First-principles data

HfNb$_3$C$_4$ in Pm$\bar{3}$m was studied in PET-OMAD-S (machine-learned potential), where its K$_0$ equals 264 GPa.

half-Heusler MgNiBi in F$\bar{4}$3m was studied in PBEsol, where its K$_0$ equals 76 GPa.

Within PBEsol, TaVC$_2$ in P$\bar{3}$m1 is found to have a K$_0$ of 302 GPa.

TiWMoAl in F-43m was studied in r2SCAN, where its K$_0$ equals 204 GPa.